Calculated properties

When the reaction In-O + H2S → In-SH + H-O of one molecule with one In-O bond in amorphous InGaZnO4 (mean over 2 typical bonds) is calculated with PBE0-D3(BJ) on r²SCAN+rVV10 geometries (remark: barely checked against measurements; a learned potential made the glass; probably about 0.2 eV too low, to judge by coupled cluster on molecules; the search is unsure in glasses with a metal; many such bonds gave no path; the molecule may have easier ways to react; at some sites the attacked bond doesn't fully break), the relative TS energy ΔETS (w.r.t. the gas-phase reactant and guest-free glass) is 3.14 eV.
We ran PBE0-D3(BJ)/SMD//B3LYP-D4 with no outer waters on the aqueous conversion of [Ge(C7H5O3)(OH)3(H2O)] (trigonal bipyramidal, singlet, ligand bound by 1 carboxyl O, protonated at phenolic O) to [Ge(C7H5O3)(OH)3] (tetrahedral, singlet, ligand bound by 1 carboxyl O, protonated at phenolic O) (balanced by liquid water; ligand, in any protonation state: salicylate) (remark: not checked against measurements) and found that its standard Gibbs free energy change at 25 °C is -18.8 kJ mol⁻¹.
When Pt(cyclo-CCHCHCHCH)* → Pt* + cyclo-CCHCHCHCH* on Pt(111) is calculated with r²SCAN+rVV10//rev-vdW-DF2 (remark: this method puts whole depositions too far uphill; an adsorbate's ring lies on the surface, and has nearly left its metal), the ΔrE for separately adsorbed species is 0.54 eV.
When the reaction O-H* + GaMe3 → O-GaMe2* + CH4 (first ligand exchange) on hydroxylated TiO₂ (anatase) (001), 4.7 terminal OH/nm^2 (surface cell area 1.28 nm²) is calculated with transition-state theory on rev-vdW-DF2//r²SCAN+rVV10 (remark: r2SCAN+rVV10 missed its lab check on barriers), the log10 of the surface reaction rate constant in s⁻¹, starting from the adsorbed state, at 300 °C is 9.4 and the log10 of the surface reaction rate constant in s⁻¹, starting from the adsorbed state, at 400 °C is 9.8.
When the band of the bend of CH bonded to two C (mixed with the C-C stretch of CH bonded to two C; the 4th highest in wavenumber of 9 such; one mode per cell) at the reacting site after the step Si-H* + SiPh(OMe)3 → Si-SiPh(OMe)2* + MeOH on hydrogen-terminated silicon (100)-(2×1) with one hydrogen atom at each end of every dimer (1.2 nm² supercell) is calculated with r²SCAN+rVV10 (remark: not checked against measurements; the product may have lower forms), the IR intensity per cell with the field normal to the surface is 0.9 km/mol.
We ran ωB97X-D3(BJ) on the transition state of the gas-phase abstraction Rh(EtCp)(chd) + CH3 → Rh(cyclo[CH2CHCHCHCHCH])(EtCp) + CH4 (doublet path; chd: 1,3-cyclohexadiene) and found that its magnitude of the imaginary wavenumber is 1434 1/cm, its sum of Hirshfeld charges on the atoms of the first reactant is 0.04 e and its total spin population on the atoms of the first reactant is 0.43.
When F_i in an a-HfO₂ stack with TiN(001) electrodes on both sides (site 9.1 Å from the electrode's outer plane (interface 2, in a-HfO₂), 8.6×10¹³ /cm²) is calculated with LAK (remark: one site in one model; the defect moves or rebonds away from this site), the charge state at the electrode Fermi level is -1 e, the Bader charge transfer from defect to electrode, in electrons gained by the electrode is -0.42 and the Bader charge on F is -0.82 e.
We ran RPBE//r²SCAN+rVV10 on the reaction GeCl4(g) → GeCl3* + Cl* (dissociative adsorption; GeCl3 goes to the Ge atom and Cl to the Sn atom) at the two atoms of one dimer (bare Ge and bare Sn) on otherwise H-terminated Ge(001)-(2×1) (surface cell area 2.56 nm²) (remark: not checked against measurements) and found that its energy of adsorption before reaction, with negative values for bound states is 0.31 eV and its energy of reaction from isolated reactants to product, at the best site identified is -1.19 eV.
We ran transition-state theory on r²SCAN+rVV10 with PBEsol's prefactor on an isolated Pd adatom at a close-packed step edge of Ta(110) (remark: this method missed its lab check on barriers; the program warned about an electronic state; the slab's magnetism may be an artefact) and found that its hop frequency per pathway for crossing the descending step at 25 °C is 1.9e-08 s⁻¹, its hop frequency per pathway for crossing the descending step at 100 °C is 0.00019 s⁻¹, its hop frequency per pathway for crossing the descending step at 250 °C is 7.0 s⁻¹ and its hop frequency per pathway for crossing the descending step at 400 °C is 2400 s⁻¹.
We ran ωB97M-V/SMD//B3LYP-D4 with 12 explicit outer waters and a learned potential's vibrations on the aqueous conversion of [Ta(HPO4)(H2PO4)(OH)3]⁻ (octahedral, singlet, ligand bound by 3 phosphoryl O, protonated at phosphoryl O ×3) to [Ta(H2PO4)2(OH)4]⁻ (octahedral, singlet, ligand bound by 2 phosphoryl O, protonated at phosphoryl O ×4) (balanced by liquid water; ligand, in any protonation state: phosphate) (remark: not checked against measurements; unsure by about 10 kJ/mol) and found that its standard Gibbs free energy change at 25 °C is 18.0 kJ mol⁻¹.
We ran DFT (PBEsol) on N at the coincidence interface of Ir(111) with N-terminated WC-type TaN(0001) (one solute atom per 1.02 nm², matched at 16:13 surface cells, rotated by 13.9°, TaN strained by 2.7% and 2.7%) (remark: the same calculation in r2SCAN missed its lab check; an idealized interface, with no sites tried inside the TaN; the fracture surfaces are metastable) and found that its change in Griffith work of interfacial separation per solute atom (Rice-Wang, negative if embrittling), solute on the TaN fracture surface is 0.02 eV.
When the reaction HF(g) → HF(surface, split or whole) on rearranged form of hydroxylated tetragonal SrTiO3(001), SrO-ended, with OH that bridge two Sr and lattice OH, after adsorbing 3.3 HF per nm² (1.21 nm² cell) is calculated with r²SCAN+rVV10 (remark: not checked against measurements), the avg. reaction energy, zero to current coverage is -1.78 eV and the mean ΔE_rxn from 1.7 nm⁻² up to this coverage is -1.72 eV.
When P on Si's site next to a vacancy of Si in 4H-SiC in P63mc (on the hexagonal site of Si and the quasi-cubic site of Si, net spin 2 μB at charge -1 and 1 μB at charge -2) is calculated with r²SCAN + one-dimensional multiphonon theory with HSE06 coupling (remark: from an extrapolated curve; other routes probably dominate; such values missed their lab check badly, and real capture can be far faster), the direct nonradiative multiphonon hole capture cross section at room temperature, initial charge state -2 is 9.4e-24 cm².
We ran RPBE//rev-vdW-DF2 on the reaction of adsorbed Co(CH₂CHCH₂) with adsorbed H to give adsorbed Co and adsorbed CH₃CHCH₂ on the Co/Si-terminated (110) surface of CoSi₂ (remark: this method puts whole depositions too far uphill) and found that its ΔrE for separately adsorbed species is -1.08 eV.
When Sc on Al's site in Ta2AlC in P63/mmc is calculated with optB86b-vdW on r²SCAN geometries (remark: not checked against measurements), the solution energy of Sc relative to bulk Sc and bulk Al is 0.68 eV.
When a vacancy of O next to interstitial H in HfSiO4 in I41/amd (charge -2, C1 symmetry) is calculated with PBEsol at r²SCAN's lattice, the d_min(H–Hf) at the defect (96-atom host supercell, 1 k-point) is 1.879 angstrom.